First-principles data

Ga4Al2N3AsP2 [R3]
functional: hybrid DFT (HSE06)
remark: doubtful: it includes the strain energy of another functional's geometry
formation energy from the elements: -0.41 eV/atom

MgZn2-type Ag2K
functional: hybrid DFT (HSE06)
remark: doubtful: it includes the strain energy of another functional's geometry
formation energy from the elements: 0.03 eV/atom

ordered Na0.25Li0.75S [C222]
functional: DFT (PBEsol)
formation energy from the elements: -0.87 eV/atom

Au3Rh2Y3 [P-62m]
functional: DFT (r2SCAN)
formation energy from the elements: -0.90 eV/atom

Al3PdTa2 [P6_3/mmc]
functional: DFT (r2SCAN)
formation energy from the elements: -0.58 eV/atom

Lu3YSi4 [Cm]
functional: r2SCAN+SOC
formation energy from the elements: -0.87 eV/atom

PdRh2PtAg2 [C2/m]
functional: DFT (PBEsol)
formation energy from the elements: 0.11 eV/atom

CoSbS [P2_1/c]
functional: DFT (PBEsol)
formation energy from the elements: -0.46 eV/atom

VZr4N4 [I4/m]
functional: rev-vdW-DF2
remark: doubtful: it includes the strain energy of another functional's geometry
formation energy from the elements: -1.65 eV/atom

CaZn2AlSi [I-4m2]
functional: DFT (r2SCAN)
formation energy from the elements: -0.30 eV/atom

ordered MoP1.5As0.5 [Cm]
functional: DFT (LDA)
remark: doubtful: it includes the strain energy of another functional's geometry
formation energy from the elements: -0.52 eV/atom

Fe3CrNb2 [P6_3/mmc]
functional: BEEF-vdW
remark: doubtful: it includes the strain energy of another functional's geometry
formation energy from the elements: -0.06 eV/atom

NbSe2IBr [P-1], two-dimensional structure, 1 layer
functional: MACE-MPA-0+D3(BJ) (machine-learned potential)
formation energy from the elements: -0.75 eV/atom

K4SnPbSe2Te2 [Pm]
functional: PET-OMAD-S (machine-learned potential)
formation energy from the elements: -0.82 eV/atom

Ni2Ti6N [C2/m]
functional: DFT (PBEsol)
formation energy from the elements: -0.68 eV/atom

AlCu6Y2 [P-3m1]
functional: SOGGA
remark: doubtful: it includes the strain energy of another functional's geometry
formation energy from the elements: -0.21 eV/atom

Au3Lu [Pmmn]
functional: WC
formation energy from the elements: -0.73 eV/atom

CoSe2 [P-3m1], two-dimensional structure, 1 layer
functional: DFT (LDA)
formation energy from the elements: -0.25 eV/atom

Sn3ZnMg4 [P4/mmm]
functional: N12
remark: doubtful: it includes the strain energy of another functional's geometry
formation energy from the elements: -0.11 eV/atom

SnTe5 [P2/m]
functional: hybrid DFT (HSE06)
remark: doubtful: it includes the strain energy of another functional's geometry
formation energy from the elements: -0.01 eV/atom

MnNiSTe [R3m], sheet, 1 layer
functional: DFT (r2SCAN)
remark: doubtful: it includes the strain energy of another functional's geometry
formation energy from the elements: -0.53 eV/atom

InGa4P4As [R3m]
functional: PET-OMat-S+D3(BJ) (machine-learned potential)
formation energy from the elements: -0.32 eV/atom

CdZnBa2O2S2 [Cm]
functional: MS1
remark: doubtful: it includes the strain energy of another functional's geometry
formation energy from the elements: -1.81 eV/atom

SnPbSTe [Cm]
functional: PET-OMat-S (machine-learned potential)
formation energy from the elements: -0.40 eV/atom